fcc Cu Σ13 (510)[001] symmetric tilt grain boundary containing O, one solute atom per 0.98 nm² by RPBE (remark: the same calculation in r2SCAN missed its lab check) => segregation energy from interstitial solution in bulk copper to the energetically most favourable site (negative if bound) -1.13 eV